compound; space group; theory; result
Ga2SnGeO7; P-1; r2SCAN with the gap of HSE06, with independent particles; "largest principal value of the long-wavelength refractive index n_∞ 1.95; effective single-oscillator energy 10.7 eV"
AlTi3Si3O12N; R3; r²SCAN; V/N 10.3 Å³ per atom